Compound, Space group, Case, Method, Result
orthorhombic Pd5Ga3, "Cmmm, #65", -, r2SCAN, Bader partial charge averaged over Pd sites -0.38 e; Bader partial charge averaged over Ga sites 0.63 e
rhombohedral Tl4Y3NpTe8, "R-3m, #166", -, r2SCAN+rVV10, magnitude of the Np spin magnetic moment with spin-orbit coupling 3.68 μB
tetragonal Ba2Pd4In3Sb, "P-4m2, #115", -, r2SCAN, DOS at EF with SOC 0.43 per eV per atom
hexagonal Hf6PdSn2, "P-62m, #189", recoil-free γ-ray resonance absorption by tin-119, r2SCAN, Sn isomer shift δ (vs. CaSnO3 or SnO2) 1.64 mm/s; quadrupole splitting ΔEQ of Sn -1.10 mm/s; electric field gradient Vzz at Sn 13.3 ×10²¹ V/m²; Sn-site field-gradient asymmetry parameter 0.00